Calculated properties

At the r²SCAN level, interfacial diffusion of Ag along the Ti-terminated Rh(111)–TiN(111) coincidence boundary (near-coincidence 16:13 cell, rotated through 13.9°, TiN layer under -0.4% and -0.4% in-plane strain) (remark: this method missed its lab check; an idealized interface) shows an energy of the substitutional Ag above the most stable state of Ag there of 0.00 eV.
At the RPBE level, Ag diffusion along the Σ3 (111)[1-10] symmetric tilt grain boundary in fcc Cu (remark: the same calculation in r2SCAN missed its lab check) shows an energy of the substitutional Ag above the most stable state of Ag there of 0.00 eV and an energy of the pair of substitutional Ag and a vacancy on Cu sites above the most stable state of Ag there of 0.87 eV.
According to GGA-PBEsol, Ag transport along the Σ11 (113)/[1-10] symmetric tilt grain boundary in face-centred cubic Rh (remark: the same calculation in r2SCAN missed its lab check) has an energy of the substitutional Ag above the most stable state of Ag there of 0.00 eV and an energy of the pair of substitutional Ag and a vacancy on Rh sites above the most stable state of Ag there of 1.43 eV.
According to RPBE, Ag diffusion along the coincidence interface of Cu(111) with Ru(0001) (matched at 13:12 surface cells, rotated by 16.1°, Ru strained by -2.7% and -2.7%) (remark: the same calculation in r2SCAN missed its lab check; an idealized interface) has an energy of the substitutional Ag above the most stable state of Ag there of 0.00 eV and an energy of the pair of substitutional Ag and a vacancy on Cu sites above the most stable state of Ag there of 0.68 eV.